First-principles data

We ran PBEsol on Au substituting for Cu (site 2 of 2) in Cu3In (space group I4/mmm) (1 in 24) and found that its DOS near E$_F$ (about ±0.4 eV) is 0.276 states/eV per atom.
When N substituting for C (site 3 of 3) in Zr2Ta3C5 (space group C2/m) (1 in 15) is calculated with PBEsol, the DOS near E$_F$ (about ±0.4 eV) is 0.262 states/eV per atom.
When the (010) surface of YScGe$_2$ (space group Pmc2$_1$) (11.1 Å film) is calculated with HSE06, the DOS near E$_F$ (about ±0.2 eV) is 0.495 states/eV per atom.
When the (11$\bar{2}$0) surface of SrRuNiO$_6$ (space group P312) (7.5 Å film) is calculated with PBEsol, the largest local spin magnetic moment μ$_{spin}$ is 1.726 μB.
We ran r²SCAN on a neutral Cl antisite on the Br site (Cl_{Br}) in RuCs2Cl2Br4 (space group I4/mmm, No. 139) (36-site supercell, all Δμ = 0 relative to the elemental phases) and found that its E$_f$ is -0.31 eV.
We ran r²SCAN on the (11-20) surface of HfPdNiAl (space group P-6m2) (10.4 Å film) and found that its DOS near E$_F$ (about ±0.2 eV) is 0.575 states/eV per atom.
When HfCo$_2$Ga$_5$ (space group I4/mmm) is calculated with MACE-MPA-0 (machine-learned potential), the cell volume per atom is 14.7 Å³/atom.
When Sr$_2$CaV$_2$O$_8$ (space group Cm) is calculated with HSE06, the energy relative to the composition-weighted average of Ca$_3$V$_2$O$_8$ and Sr$_3$V$_2$O$_8$ in their C2/m forms is 6.778 meV/atom.